Simulation summary

Q: What does DFT-r2SCAN give for Li₄HoEr₃S₈ [R-3m, rhombohedral]?
A: The n-type DOS effective mass is 1.1 m0, the effective density of states for electrons at T = 300 K is 3e+19 cm^-3, the gap to the next-higher conduction band is 0.00 eV, the valence-band hole effective mass is 0.95 m0, the mdh* is 2.8 m0 and the effective valence band density of states (300 K) is 1.2e+20 cm^-3.

Task: estimate the DFT-r2SCAN result for SrTiF₆·2H₂O [P2₁/c, monoclinic].
Answer: n-type DOS effective mass 45 m0, effective density of states for electrons at T = 300 K 7.7e+21 cm^-3, gap to the next-higher conduction band 0.00 eV, valence-band hole effective mass 45 m0, mdh* 21 m0 and effective valence band density of states (300 K) 2.5e+21 cm^-3